HSE06+SOC predicts that the AlAs/InP heterojunction on AlAs0.75Sb0.25(001) has a barrier height for electrons going from AlAs to InP of -0.313 eV, a barrier height for holes going from AlAs to InP of -0.0720 eV, a theoretical bandgap of AlAs of 1.79 eV and a theoretical bandgap of InP of 1.41 eV.
HSE06+SOC predicts that ZnS0.25Se0.625Te0.125/Hg0.3125Mg0.6875S on GaAs(001) has a barrier height for electrons going from ZnS0.25Se0.625Te0.125 to Hg0.3125Mg0.6875S of -0.498 eV, a barrier height for holes going from ZnS0.25Se0.625Te0.125 to Hg0.3125Mg0.6875S of 0.932 eV, a theoretical bandgap of ZnS0.25Se0.625Te0.125 of 2.16 eV and a theoretical bandgap of Hg0.3125Mg0.6875S of 2.59 eV.
HSE06+SOC predicts that the In0.4375Ga0.5625Sb/In0.125Al0.8125Ga0.0625Sb heterojunction on GaSb(001) has a barrier height for electrons going from In0.4375Ga0.5625Sb to In0.125Al0.8125Ga0.0625Sb of 0.554 eV, a barrier height for holes going from In0.4375Ga0.5625Sb to In0.125Al0.8125Ga0.0625Sb of 0.438 eV, a theoretical bandgap of In0.4375Ga0.5625Sb of 0.326 eV and a theoretical bandgap of In0.125Al0.8125Ga0.0625Sb of 1.32 eV.
HSE06+SOC predicts that Si0.90625Sn0.09375/Si0.5Ge0.5 on Si0.5Ge0.5(001) has a barrier height for electrons going from Si0.90625Sn0.09375 to Si0.5Ge0.5 of 0.250 eV, a barrier height for holes going from Si0.90625Sn0.09375 to Si0.5Ge0.5 of -0.121 eV, a theoretical bandgap of Si0.90625Sn0.09375 of 0.839 eV and a theoretical bandgap of Si0.5Ge0.5 of 0.968 eV.
HSE06+SOC predicts that the In0.125Al0.1875Ga0.6875As/GaAs0.8125P0.1875 heterojunction on GaAs(001) has a barrier height for electrons going from In0.125Al0.1875Ga0.6875As to GaAs0.8125P0.1875 of 0.0692 eV, a barrier height for holes going from In0.125Al0.1875Ga0.6875As to GaAs0.8125P0.1875 of 0.00658 eV, a theoretical bandgap of In0.125Al0.1875Ga0.6875As of 1.38 eV and a theoretical bandgap of GaAs0.8125P0.1875 of 1.46 eV.
HSE06+SOC predicts that Ge/Si0.3125Ge0.6875 on Si0.25Ge0.75(001) has a barrier height for electrons going from Ge to Si0.3125Ge0.6875 of -0.102 eV, a barrier height for holes going from Ge to Si0.3125Ge0.6875 of 0.299 eV, a theoretical bandgap of Ge of 0.704 eV and a theoretical bandgap of Si0.3125Ge0.6875 of 0.902 eV.
HSE06+SOC predicts that the Zn0.125Mg0.875S0.5Se0.5/Zn0.125Cd0.875S0.9375Te0.0625 heterojunction on InP(001) has a barrier height for electrons going from Zn0.125Mg0.875S0.5Se0.5 to Zn0.125Cd0.875S0.9375Te0.0625 of -1.11 eV, a barrier height for holes going from Zn0.125Mg0.875S0.5Se0.5 to Zn0.125Cd0.875S0.9375Te0.0625 of -0.579 eV, a theoretical bandgap of Zn0.125Mg0.875S0.5Se0.5 of 3.54 eV and a theoretical bandgap of Zn0.125Cd0.875S0.9375Te0.0625 of 1.85 eV.
HSE06+SOC predicts that the Cd0.4375Mg0.5625S/MgSe heterojunction on MgS0.75Te0.25(001) has a barrier height for electrons going from Cd0.4375Mg0.5625S to MgSe of 0.579 eV, a barrier height for holes going from Cd0.4375Mg0.5625S to MgSe of -0.220 eV, a theoretical bandgap of Cd0.4375Mg0.5625S of 3.18 eV and a theoretical bandgap of MgSe of 3.53 eV.
HSE06+SOC gives the Si0.6875Ge0.21875Sn0.09375/Si0.5Ge0.5 heterojunction on Si0.6875Ge0.21875Sn0.09375(110) a barrier height for electrons going from Si0.6875Ge0.21875Sn0.09375 to Si0.5Ge0.5 of 0.117 eV, a barrier height for holes going from Si0.6875Ge0.21875Sn0.09375 to Si0.5Ge0.5 of -0.0187 eV, a theoretical bandgap of Si0.6875Ge0.21875Sn0.09375 of 0.878 eV and a theoretical bandgap of Si0.5Ge0.5 of 0.976 eV.
HSE06+SOC predicts that the In0.3125Ga0.6875P/AlAs0.9375P0.0625 heterojunction on GaAs(001) has a barrier height for electrons going from In0.3125Ga0.6875P to AlAs0.9375P0.0625 of -0.147 eV, a barrier height for holes going from In0.3125Ga0.6875P to AlAs0.9375P0.0625 of 0.174 eV, a theoretical bandgap of In0.3125Ga0.6875P of 1.96 eV and a theoretical bandgap of AlAs0.9375P0.0625 of 1.99 eV.
HSE06+SOC gives In0.5625Al0.1875Ga0.25As0.9375P0.0625/In0.625Al0.375As on InP(001) a barrier height for electrons going from In0.5625Al0.1875Ga0.25As0.9375P0.0625 to In0.625Al0.375As of 0.181 eV, a barrier height for holes going from In0.5625Al0.1875Ga0.25As0.9375P0.0625 to In0.625Al0.375As of 0.0353 eV, a theoretical bandgap of In0.5625Al0.1875Ga0.25As0.9375P0.0625 of 0.932 eV and a theoretical bandgap of In0.625Al0.375As of 1.15 eV.
HSE06+SOC predicts that Al0.125Ga0.875Sb/In0.125Al0.875Sb on GaSb(110) has a barrier height for electrons going from Al0.125Ga0.875Sb to In0.125Al0.875Sb of 0.283 eV, a barrier height for holes going from Al0.125Ga0.875Sb to In0.125Al0.875Sb of 0.246 eV, a theoretical bandgap of Al0.125Ga0.875Sb of 0.714 eV and a theoretical bandgap of In0.125Al0.875Sb of 1.24 eV.
HSE06+SOC gives the In0.125Al0.5625Ga0.3125N/In0.1875Ga0.8125N heterojunction on GaN(10−10) a barrier height for electrons going from In0.125Al0.5625Ga0.3125N to In0.1875Ga0.8125N of -0.658 eV and a theoretical bandgap of In0.125Al0.5625Ga0.3125N of 3.71 eV.
HSE06+SOC gives the Al0.75Ga0.25N/In0.1875Al0.8125N heterojunction on Al0.5Ga0.5N(0001) a barrier height for electrons going from Al0.75Ga0.25N to In0.1875Al0.8125N of -0.703 eV and a theoretical bandgap of Al0.75Ga0.25N of 4.79 eV.
HSE06+SOC gives Al0.125Ga0.875As/Al0.9375Ga0.0625As0.6875P0.3125 on GaAs(001) a barrier height for electrons going from Al0.125Ga0.875As to Al0.9375Ga0.0625As0.6875P0.3125 of -0.0864 eV, a barrier height for holes going from Al0.125Ga0.875As to Al0.9375Ga0.0625As0.6875P0.3125 of 0.571 eV, a theoretical bandgap of Al0.125Ga0.875As of 1.44 eV and a theoretical bandgap of Al0.9375Ga0.0625As0.6875P0.3125 of 1.92 eV.
HSE06+SOC gives the In0.8125Ga0.1875As/In0.9375Al0.0625P0.625Sb0.375 heterojunction on GaAs0.125Sb0.875(001) a barrier height for electrons going from In0.8125Ga0.1875As to In0.9375Al0.0625P0.625Sb0.375 of 0.506 eV, a barrier height for holes going from In0.8125Ga0.1875As to In0.9375Al0.0625P0.625Sb0.375 of -0.179 eV, a theoretical bandgap of In0.8125Ga0.1875As of 0.321 eV and a theoretical bandgap of In0.9375Al0.0625P0.625Sb0.375 of 0.648 eV.
HSE06+SOC predicts that the Al0.0625Ga0.9375As0.5P0.375Sb0.125/Al0.375Ga0.625As0.8125Sb0.1875 heterojunction on GaAs(001) has a barrier height for electrons going from Al0.0625Ga0.9375As0.5P0.375Sb0.125 to Al0.375Ga0.625As0.8125Sb0.1875 of 0.0720 eV, a barrier height for holes going from Al0.0625Ga0.9375As0.5P0.375Sb0.125 to Al0.375Ga0.625As0.8125Sb0.1875 of -0.101 eV, a theoretical bandgap of Al0.0625Ga0.9375As0.5P0.375Sb0.125 of 1.52 eV and a theoretical bandgap of Al0.375Ga0.625As0.8125Sb0.1875 of 1.49 eV.
HSE06+SOC gives GaSb/AlAs0.0625Sb0.9375 on AlP0.0625Sb0.9375(001) a barrier height for electrons going from GaSb to AlAs0.0625Sb0.9375 of 0.449 eV, a barrier height for holes going from GaSb to AlAs0.0625Sb0.9375 of 0.503 eV, a theoretical bandgap of GaSb of 0.568 eV and a theoretical bandgap of AlAs0.0625Sb0.9375 of 1.52 eV.
HSE06+SOC predicts that the Si0.25Ge0.75/Si0.65625Ge0.21875Sn0.125 heterojunction on Si0.25Ge0.75(110) has a barrier height for electrons going from Si0.25Ge0.75 to Si0.65625Ge0.21875Sn0.125 of -0.292 eV, a barrier height for holes going from Si0.25Ge0.75 to Si0.65625Ge0.21875Sn0.125 of 0.113 eV, a theoretical bandgap of Si0.25Ge0.75 of 0.943 eV and a theoretical bandgap of Si0.65625Ge0.21875Sn0.125 of 0.764 eV.
HSE06+SOC predicts that InAs/AlSb on InP0.625Sb0.375(001) has a barrier height for electrons going from InAs to AlSb of 1.41 eV, a barrier height for holes going from InAs to AlSb of -0.166 eV, a theoretical bandgap of InAs of 0.238 eV and a theoretical bandgap of AlSb of 1.48 eV. In the lab, the interface of AlSb with InAs shows a conduction band offset of 1.36 eV (in size, 298 K) and a valence band offset of 0.13 eV (AlSb's edge is the higher, (001) face).
HSE06+SOC predicts that GaAs0.6875Sb0.3125/Al0.3125Ga0.6875As0.6875Sb0.3125 on GaAs(001) has a barrier height for electrons going from GaAs0.6875Sb0.3125 to Al0.3125Ga0.6875As0.6875Sb0.3125 of 0.245 eV, a barrier height for holes going from GaAs0.6875Sb0.3125 to Al0.3125Ga0.6875As0.6875Sb0.3125 of 0.146 eV, a theoretical bandgap of GaAs0.6875Sb0.3125 of 0.909 eV and a theoretical bandgap of Al0.3125Ga0.6875As0.6875Sb0.3125 of 1.30 eV.
HSE06+SOC gives the MgS0.75Te0.25/Zn0.0625Cd0.125Mg0.8125S0.4375Se0.5625 heterojunction on GaAs(110) a barrier height for electrons going from MgS0.75Te0.25 to Zn0.0625Cd0.125Mg0.8125S0.4375Se0.5625 of -0.291 eV, a barrier height for holes going from MgS0.75Te0.25 to Zn0.0625Cd0.125Mg0.8125S0.4375Se0.5625 of 0.664 eV, a theoretical bandgap of MgS0.75Te0.25 of 2.93 eV and a theoretical bandgap of Zn0.0625Cd0.125Mg0.8125S0.4375Se0.5625 of 3.30 eV.
HSE06+SOC gives the GaSb/In0.125Al0.6875Ga0.1875As0.0625Sb0.9375 heterojunction on GaSb(001) a barrier height for electrons going from GaSb to In0.125Al0.6875Ga0.1875As0.0625Sb0.9375 of 0.456 eV, a barrier height for holes going from GaSb to In0.125Al0.6875Ga0.1875As0.0625Sb0.9375 of 0.289 eV, a theoretical bandgap of GaSb of 0.589 eV and a theoretical bandgap of In0.125Al0.6875Ga0.1875As0.0625Sb0.9375 of 1.33 eV.
HSE06+SOC gives In0.6875Ga0.3125As/In0.375Al0.625As on InP(001) a barrier height for electrons going from In0.6875Ga0.3125As to In0.375Al0.625As of 0.800 eV, a barrier height for holes going from In0.6875Ga0.3125As to In0.375Al0.625As of 0.333 eV, a theoretical bandgap of In0.6875Ga0.3125As of 0.477 eV and a theoretical bandgap of In0.375Al0.625As of 1.61 eV.
HSE06+SOC gives the InAs/GaSb heterojunction on AlSb(001) a barrier height for electrons going from InAs to GaSb of 0.812 eV, a barrier height for holes going from InAs to GaSb of -0.521 eV, a theoretical bandgap of InAs of 0.175 eV and a theoretical bandgap of GaSb of 0.466 eV. In the lab, the interface of GaSb with InAs shows a valence band offset of 0.51 eV (in size, (100) face, InAs grown on GaSb at about 500 C, optical). In the lab, the interface of InAs with GaSb shows a conduction band offset of 0.88 eV (GaSb's edge is the higher, 300 K).
HSE06+SOC predicts that the Si/Si0.375Ge0.625 heterojunction on Si(001) has a barrier height for electrons going from Si to Si0.375Ge0.625 of 0.226 eV, a barrier height for holes going from Si to Si0.375Ge0.625 of -0.656 eV, a theoretical bandgap of Si of 1.12 eV and a theoretical bandgap of Si0.375Ge0.625 of 0.693 eV.
a dielectric-dependent hybrid+SOC gives the β-AlGaO3/β-In0.25Ga1.75O3 heterojunction on β-Ga2O3(001) a barrier height for electrons going from β-AlGaO3 to β-In0.25Ga1.75O3 of -1.07 eV, a theoretical bandgap of β-AlGaO3 of 6.04 eV and a theoretical bandgap of β-In0.25Ga1.75O3 of 4.86 eV.
HSE06+SOC gives Ge0.875Sn0.125/Ge0.90625Sn0.09375 on Si0.25Ge0.75(001) a barrier height for electrons going from Ge0.875Sn0.125 to Ge0.90625Sn0.09375 of 0.0309 eV, a barrier height for holes going from Ge0.875Sn0.125 to Ge0.90625Sn0.09375 of 0.0580 eV and a theoretical bandgap of Ge0.90625Sn0.09375 of 0.428 eV.
HSE06+SOC predicts that the MgS0.125Se0.0625Te0.8125/Cd0.75Mg0.25Te heterojunction on CdTe(001) has a barrier height for electrons going from MgS0.125Se0.0625Te0.8125 to Cd0.75Mg0.25Te of -0.600 eV, a barrier height for holes going from MgS0.125Se0.0625Te0.8125 to Cd0.75Mg0.25Te of -0.453 eV, a theoretical bandgap of MgS0.125Se0.0625Te0.8125 of 2.70 eV and a theoretical bandgap of Cd0.75Mg0.25Te of 1.64 eV.
HSE06+SOC gives the GaAs/In0.4375Al0.5Ga0.0625As heterojunction on GaAs(001) a barrier height for electrons going from GaAs to In0.4375Al0.5Ga0.0625As of 0.0991 eV, a barrier height for holes going from GaAs to In0.4375Al0.5Ga0.0625As of 0.140 eV, a theoretical bandgap of GaAs of 1.30 eV and a theoretical bandgap of In0.4375Al0.5Ga0.0625As of 1.54 eV.
HSE06+SOC predicts that the Si0.96875Sn0.03125/Si0.53125Ge0.46875 heterojunction on Si0.75Ge0.25(001) has a barrier height for electrons going from Si0.96875Sn0.03125 to Si0.53125Ge0.46875 of 0.255 eV, a barrier height for holes going from Si0.96875Sn0.03125 to Si0.53125Ge0.46875 of -0.317 eV, a theoretical bandgap of Si0.96875Sn0.03125 of 0.982 eV and a theoretical bandgap of Si0.53125Ge0.46875 of 0.920 eV.
HSE06+SOC gives the Si0.96875Sn0.03125/Si0.375Ge0.625 heterojunction on Si(001) a barrier height for electrons going from Si0.96875Sn0.03125 to Si0.375Ge0.625 of 0.239 eV, a barrier height for holes going from Si0.96875Sn0.03125 to Si0.375Ge0.625 of -0.517 eV, a theoretical bandgap of Si0.96875Sn0.03125 of 0.971 eV and a theoretical bandgap of Si0.375Ge0.625 of 0.693 eV.